DD-PBE0 run on substitutional N at the O site in amorphous InGaZnO4 quenched at 3 K/ps, where the removed O had bonds to Ga (1.85 Å), Zn (1.96 Å) and In (2.16 and 2.38 Å) (remark: a learned potential made the glass; not checked against measurements, and a related check on crystals missed; one site in one model) finished: ΔE_rxn of O vacancy filling (½N2 reference, charge 0 → -1, E_F = E_C, negative when favored) = -0.75 eV, ΔE_rxn of O vacancy filling (½N2 reference, charge +2 → -1, E_F = E_C, negative when favored) = -3.16 eV